crystal	symmetry	functional	remark	ΔE_mix vs. Fd-3m Mg2SiO4 and Fd-3m Mg2GeO4 [meV per atom]
Mg4SiGeO8	F-43m, cubic	DFT-LDA	doubtful: it includes the strain energy of another functional's geometry	4.474